Simulation summary

Ni2Al3 (space group P-3m1), N at a vacancy of Ni near Ni on Al's site, replacing one 1a Al atom by r²SCAN (remark: not checked against measurements) → formation energy relative to that of off-center N on Al's site, at the 1a Al site -0.91 eV